Computed values

## AlB2-type titanium diboride (space group No. 191), +2% (0001) biaxial strain, out-of-plane dimension fixed
DFT (PBEsol) results
out-of-plane (c-axis) ρλ product: 27.15 10⁻¹⁶ Ω m²
ΔE vs. the undeformed cell: 14.94 meV atom⁻¹
average in-plane stress (σ$_{xx}$ + σ$_{yy}$)/2 (tensile > 0): 13.68 GPa